3C-silicon carbide (F4̄3m, cubic), W at the Si position, total magnetization (μB): 0 for q = +2, 1 for q = +1 | DD-r²SCAN (remark: such values missed their lab check) | PL FWHM (0 K, electron capture, initial charge +2) 0.40 eV | luminescence band width at 0 K for capture of a hole by the defect with charge +1 0.41 eV